formula, space group, observed, theory, remark, formation enthalpy [eV/atom]
TaN, P-62m, TaN (hexagonal): formation enthalpy = -251 kJ/mol (298 K), rSCAN, doubtful: it includes the strain energy of another functional's geometry, -1.4
L21 AuCuZn2, -, -, PBEsol+SOC, doubtful: it includes the strain energy of another functional's geometry, -0.1
CsCl-type TiAl, -, TiAl (P4/mmm): formation enthalpy = -17.4 kcal/mol (298 K), DFT-LDA, -, -0.3
ScAlSb2, P3m1, -, DFT (PBE), -, -0.3
NaGe, Fd-3m, -, PW91, doubtful: it includes the strain energy of another functional's geometry, 0.0
BaCuO2, Pmma, -, r2SCAN meta-GGA, -, -1.8
Nb3VC3Si, P3m1, -, PET-OMAD-S (machine-learned potential), -, -0.6
InGa3O6, Cm, -, DFT (PBE), -, -1.7
Pt2BeGa, Fm-3m, -, DFT (PBE), -, -0.5
Ti2ZrMoGe4, C2/m, -, r2SCAN meta-GGA, -, -0.4
CaCd2, I4/mmm, -, DFT (PBE), -, -0.3
LuBi2FeO6, R3, -, DFT (PBE), -, -1.8